DFT results

compound & system & functional & remark & result \\
\hline
freestanding HfO$_{2}$ membrane with ($\bar{1}$01) faces and 4 cation layers, derived from the monoclinic P21/c polymorph & no adsorbates & r2SCAN+rVV10 & not checked against measurements; the film left that phase as it relaxed, and what it became depends on the search & ⟨d$_{M}$–O⟩ for surface μ_2-O 2.00 angstrom; average q$_{Bader}$ of surface O bound to 2 cations -1.29 e; ⟨d$_{M}$–O⟩ for surface μ_3-O 2.10 angstrom; average q$_{Bader}$ of surface O bound to 3 cations -1.29 e \\
a free-standing (111) film of 4 cation layers cut from polar orthorhombic (Pca21) Hf0.5Zr0.5O2 & polar axis c, Hf and Zr in alternate planes, with 1 × (OH⁻ added on the positive face and H⁺ added on the negative face) per 45 Å² cell & r2SCAN+rVV10 & not checked against measurements & mean d(M–O_2c) at the P⁻ surface 2.00 angstrom; mean Bader charge on O atoms coordinated to 2 cations on the negatively poled surface -1.27 e; mean d(M–O_3c) at the P⁻ surface 2.15 angstrom; mean Bader charge on O atoms coordinated to 3 cations on the negatively poled surface -1.34 e; mean d(M–O_4c) at the P⁻ surface 2.18 angstrom; mean Bader charge on O atoms coordinated to 4 cations on the negatively poled surface -1.33 e \\